Simulation summary

Crystal & Space group & Method & Computed E$_{g}$ [eV] \\
\hline
tetragonal LaAu$_{2}$InGe & #129 & HSE & 0.00 \\
tetragonal MoMnPt$_{6}$ & #123 & r²SCAN & 0.00 \\
monoclinic Li$_{2}$Fe$_{2}$Cl$_{7}$ & #12 & HSE & 1.08 \\
tetragonal V$_{2}$Pd & #129 & r²SCAN & 0.00 \\
monoclinic C$_{4}$H$_{6}$I$_{2}$S$_{3}$ & #14 & r2SCAN+rVV10 & 2.12 \\
monoclinic V$_{4}$Cr$_{2}$Ga$_{3}$N$_{3}$ & #15 & HSE & 0.00 \\
triclinic C$_{18}$H$_{12}$O$_{14}$Y$_{2}$ & #2 & HSE & 4.34 \\
cubic SrAg$_{3}$O$_{4}$ & #223 & r²SCAN & 0.00 \\
monoclinic Ni$_{2}$Pd$_{8}$Cu & #12 & r²SCAN & 0.00 \\
orthorhombic NaCuSc$_{2}$Se$_{4}$ & #63 & HSE & 1.39 \\
Sc$_{4}$NaF$_{12}$ & I4/mmm, no. 139 & HSE & 0.00 \\
monoclinic Tl$_{2}$NiPtO$_{6}$ & #12 & HSE & 0.86 \\